Computed values

crystal; space group; theory; result
Zn4CuRh3; I4/mmm, #139; r2SCAN meta-GGA; bulk elastic modulus 179 GPa
MgYbH4; Cmc2_1, #36; r2SCAN meta-GGA; "electron effective mass along [100] 0.94 mₑ; b-axis electron effective mass 1.0 mₑ; electron effective mass along c 1.3 mₑ"